With r2SCAN+D3(BJ), we obtain for monoclinic Ga2 Ge1 Pb1 Te2 (C2/m) a mean spacing of the layers of 11.89 Å. Calculations on InScO3 (R3c) with GGA-PBEsol yield a shear modulus (Hill average) of 70.69 GPa, a Young's modulus (Hill average) of 187.0 GPa, an elastic constant C11 of 294.8 GPa, an elastic constant C12 of 154.0 GPa, an elastic constant C13 of 118.7 GPa and an elastic constant C33 of 230.0 GPa.